DFT results

With GGA-PBEsol, we obtain for BInSb2 (P3m1) a mean density of states in a window of roughly ±0.2 eV centred on EF of 0.260 states/eV per atom and a mean Fermi speed of 4.889 10⁵ m/s.
Calculations on GaBNSb (P-6m2) with DFT-LDA (remark: doubtful) yield a mean density of states in a window of roughly ±0.2 eV centred on EF of 0.033 states/eV per atom.
With DFT-LDA, we obtain for columbium carbide (Fm-3m) (at the lattice parameters of HfC) a mean density of states in a window of roughly ±0.2 eV centred on EF of 0.401 states/eV per atom and a mean Fermi speed of 7.573 10⁵ m/s.
With optB88-vdW, we obtain for TaVC2 (P-6m2) (+2% uniaxial strain along [0001]) a mean density of states in a window of roughly ±0.2 eV centred on EF of 0.508 states/eV per atom.
With r²SCAN, we obtain for Ni5Sc (P6/mmm) a mean density of states in a window of roughly ±0.2 eV centred on EF of 0.747 states/eV per atom, a near-EF spin polarization of -53.27 % and a maximum local spin moment of 0.541 Bohr magnetons.
Calculations on IInPSc (P4mm) with r²SCAN yield a mean density of states in a window of roughly ±0.2 eV centred on EF of 0.064 states/eV per atom.
Calculations on FeIrP (Amm2) with RPBE yield a mean density of states in a window of roughly ±0.2 eV centred on EF of 0.371 states/eV per atom, a near-EF spin polarization of -64.04 % and a maximum local spin moment of 2.489 Bohr magnetons.
With DFT-LDA, we obtain for In4Pd3 (I4/mmm) (at the lattice parameters of Ag3In4) a mean density of states in a window of roughly ±0.2 eV centred on EF of 0.497 states/eV per atom.
Calculations on HgPSe2 (R-3m) (under 0.5 GPa pressure) with PBE+D3 yield a mean density of states in a window of roughly ±0.2 eV centred on EF of 0.488 states/eV per atom and a mean Fermi speed of 6.874 10⁵ m/s.
Calculations on CoFePd2 (Pmm2) with LAK yield a mean density of states in a window of roughly ±0.2 eV centred on EF of 0.602 states/eV per atom, a mean Fermi speed of 4.025 10⁵ m/s, a near-EF spin polarization of -62.49 % and a maximum local spin moment of 3.283 Bohr magnetons.
With GGA-PBEsol, we obtain for CoGe2Ni3Si2 (Pm) (ε_[001] = +1.5%, uniaxial) a mean density of states in a window of roughly ±0.2 eV centred on EF of 0.303 states/eV per atom, an energy difference ΔE with respect to the unstrained lattice of 1.186 meV/atom and an axial stress under uniaxial loading (tensile positive) of 1.924 GPa.
With GGA-PBEsol, we obtain for PbSTeZn (P4/mmm) (under 1.5 GPa pressure) a mean density of states in a window of roughly ±0.2 eV centred on EF of 0.325 states/eV per atom and a mean Fermi speed of 5.909 10⁵ m/s.